[DFT (PBEsol)] Mg₃Ir₂PtIn₃ (P-62m, No. 189): elastic constant C33 = 142.2 GPa, elastic constant C44 = 46.98 GPa, VRH Poisson's ratio = 0.326, longitudinal acoustic velocity (polycrystalline average) = 4.138 km/s, aggregate shear-wave velocity V_S = 2.102 km/s, Debye temperature Θ_D from the average sound velocity = 270.5 K
[DFT (PBEsol)] NbNi₂Al₅ (I4/mmm, No. 139): elastic constant C33 = 237.6 GPa, elastic constant C44 = 108.5 GPa, VRH Poisson's ratio = 0.238, longitudinal acoustic velocity (polycrystalline average) = 7.174 km/s, aggregate shear-wave velocity V_S = 4.204 km/s, Debye temperature Θ_D from the average sound velocity = 579.4 K
[DFT (PBEsol)] Nb₄VGa₃ (I4/mcm, No. 140): elastic constant C33 = 319.1 GPa, elastic constant C44 = 75.05 GPa, VRH Poisson's ratio = 0.276, longitudinal acoustic velocity (polycrystalline average) = 6.102 km/s, aggregate shear-wave velocity V_S = 3.396 km/s, Debye temperature Θ_D from the average sound velocity = 448.3 K
[DFT (PBEsol)] TiCuAl₄ (I4/mmm, No. 139): elastic constant C33 = 186.4 GPa, elastic constant C44 = 57.37 GPa, VRH Poisson's ratio = 0.274